First-principles data

1. hexagonal La₂O₃ in P3̄m1, No. 164, Co_La center: HSE06 distance from the Co atom to its nearest neighbour, O (charge -3) 1.96 Å, displacement of the Co atom from the lattice site (charge -3) 1.26 Å